* K2MgCoH6 (space group P-3), neutral point defect V_H, 30-atom cell: optB88-vdW DOS within ~0.4 eV of E_F 0.233 states/eV per atom
* HfZrTa2Se8 (space group Cm), V substituting for Ta (site 2 of 2), 1 in 4: rVV10 DOS within ~0.4 eV of E_F 0.407 states/eV per atom, near-E_F spin polarization 26.19 %, total magnetic moment per cell 2.158 μB, largest local magnetic moment (spin contribution) 1.742 μB
* Sn5Ge4Si3 (space group Cm), neutral point defect Si_Sn (next to 1 Ge, 1 Si and 2 Sn), 36-atom cell: HSE06 DOS within ~0.4 eV of E_F 0.053 states/eV per atom
* hexagonal palladium silicide: OFR2 DOS within ~0.4 eV of E_F 0.222 states/eV per atom
* TaW3S2Se6 (space group Pmm2): rVV10 DOS within ~0.4 eV of E_F 0.351 states/eV per atom
* V3Cr (space group P4/mmm): PBEsol DOS within ~0.4 eV of E_F 1.348 states/eV per atom
* SnGe6Si (space group Cm), B substituting for Si, 1 in 4: PBEsol DOS within ~0.4 eV of E_F 0.113 states/eV per atom
* Pt5InGe (space group P4/mmm): PBEsol DOS within ~0.4 eV of E_F 0.473 states/eV per atom
* Mg2Ga5 (space group I4/mmm), neutral point defect V_Mg, 28-atom cell: PBEsol DOS within ~0.4 eV of E_F 0.308 states/eV per atom
* Ag3CuCo2Sn2 (space group R-3m): vdW-DF-C09 DOS within ~0.4 eV of E_F 0.623 states/eV per atom
* Pt (space group Fm-3m): PBEsol DOS within ~0.4 eV of E_F 1.514 states/eV per atom
* Mo5Ag (space group C2/m): r²SCAN DOS within ~0.4 eV of E_F 0.633 states/eV per atom
* FeNi5B6 (space group Amm2), neutral point defect V_B (site 2 of 4), 36-atom cell: HSE06 DOS within ~0.4 eV of E_F 0.202 states/eV per atom, near-E_F spin polarization -2.07 %, total magnetic moment per cell 6.611 μB, largest local magnetic moment (spin contribution) 2.350 μB
* TiTaIr2 (space group P4/mmm), Nb substituting for Ta, 1 in 8: rMS-RPBEl DOS within ~0.4 eV of E_F 0.517 states/eV per atom
* TaW3Se7Te (space group P3m1), S substituting for Te, 1 in 4: r²SCAN DOS within ~0.4 eV of E_F 0.200 states/eV per atom
* 2H-niobium disulphide, point defect La_Nb, 1 in 8: r2SCAN+D3(BJ) DOS within ~0.4 eV of E_F 0.543 states/eV per atom